We ran HSE06 on the point defect Sb_Ge in BGO (Bi4Ge3O12) and found that its transition level above valence band (+1/-1) is 2.66 eV and its transition level below conduction band (+1/-1) is 2.30 eV. When the point defect Ti_Ta in trigonal Ba3CdTa2O9 in P-3m1, No. 164 is calculated with r²SCAN with HSE06 band edges, the transition level above valence band (+1/-1) is 1.18 eV and the transition level below conduction band (+1/-1) is 3.91 eV.